Computed values

Formula & Case & Functional & Remark & Result \\
\hline
clean monoclinic HfO$_2$(-111) surface & band of the antisymmetric C-H stretch of CH3 bonded to N (the highest in wavenumber of 3 such; 2 modes per cell) at the reacting site after the step SiMe2(NMe2)2 → SiMe2(NMe2)* + NMe2*, cell area 1.3 nm² & rev-vdW-DF2 & such values missed their lab check in r2SCAN+rVV10; the product may have lower forms & mean harmonic wavenumber weighted by IR intensity 3040 1/cm \\
amorphous Ga-Zn-O with Ga:Zn = 1:2 & O atom (bonded to 3 Zn; 3.15 Å from the defect) at interstitial H (charge -1; as H on metal; nearest metals Zn at 1.7 Å, Zn at 1.7 Å, Zn at 2.6 Å, Ga at 2.7 Å and Zn at 2.7 Å) & LAK on r²SCAN geometries & such values missed their lab check; a learned potential made the glass; usually not the lowest form at this charge & C_Q(¹⁷O) 4.50 MHz \\
OH-covered β-Ga$_2$O$_3$(010) (terminal hydroxyl density 5.8 nm⁻², bridging hydroxyl density 5.8 nm⁻²) & N atom (in C6H18N3Ti; bonded to 2 C and Ti, and to Ga of the surface) of the adsorbed product of the step O-H* + Ti(NMe2)4 → O-Ti(NMe2)3* + HNMe2, adsorption density 0.73 nm⁻² & r²SCAN ΔSCF on r²SCAN+rVV10 geometries & its lab check passed, but had no case like this; the product may have lower forms & binding energy E$_b$ of the nitrogen 1s level with respect to the vacuum level of the surface without adsorbates (calibrated to one measured line) 402.81 eV \\
ring-opening step cyclo[CCCHCHCHCH]* -> CCHCHCHCHC* on the Ir(100) surface & - & rev-vdW-DF2 & - & r‡(C–C), breaking bond 2.22 Å; absolute value of the transition-state imaginary frequency, frozen slab 465 1/cm; net charge on the adsorbate at the saddle point (Bader partitioning) -0.50 e; change in forward activation energy on including zero-point energy -0.10 eV \\
adsorbate-free Re(0001) surface & ordered monolayer of the phosphonic acid C8H19O3P (R-PO(OH)2 → RPO3H* + ½ H2, R = octyl), 5.08 molecules per square nanometre, with 1 in the computational cell & r²SCAN+rVV10 on rev-vdW-DF2 geometries & this kind of calculation missed its lab check; such changes were mostly too negative & work function shift relative to the uncoated surface -2.78 eV \\
hydroxylated α-Al$_2$O$_3$(0001) slab carrying 15.3 bridging OH groups per square nanometre & reaction O-AlMe(OiPr)* + N2O → O-Al(OMe)(OiPr)* + N2 (oxidant's insertion; following O-H* + AlMe2(OiPr) → O-AlMe(OiPr)* + CH4; the grafted Al is bonded to one O and one OH of the surface), 1.37 nm² supercell & transition-state theory on rev-vdW-DF2//r²SCAN+rVV10 & not checked against measurements & log10(k/s⁻¹) from the adsorbed state at 300 °C 0.4; log10(k/s⁻¹) from the adsorbed state at 400 °C 2.0 \\
InGaZnO$_4$ in a low-density amorphous state at 5.53 g/cm³ & Ga atom (neighbours O at 1.82, 1.84 and 1.96 Å; nearest metal Zn at 2.72 Å; 1.62 Å from the defect) with the most spin in its sphere at an O vacancy with one H 2.3 Å away (charge 0; as H on metal; the missing O was bonded to 1 Ga and 2 Zn; the metals nearest to the vacant site are Ga at 1.6 Å, Zn at 2.0 Å, Zn at 2.7 Å, Ga at 3.0 Å and Ga at 3.7 Å) & r2SCAN meta-GGA & a learned potential made the glass; the structure isn't a minimum in HSE06; it may ionize in a larger cell; this form is never the stable one in HSE06 & s-like net spin within the atom's PAW radius 0.122 electrons; on-site p spin magnetisation within the PAW radius 0.107 electrons; local d spin magnetization in the PAW sphere 0.003 electrons \\
bare hexagonal La2O3(0001) & surface O atom (bonded to 4 La; 0.9 Å below the adsorbate-free surface's top heavy atom; one of 3 alike) beside reacted hexafluorobutadiene (split into 3 × F (on La) and C4F3 (on La and O)), coverage 0.83 per nm² & r²SCAN+rVV10 & other products may be lower & minimum O–La bond length 2.33 Å; longest O–La bond 2.59 Å \\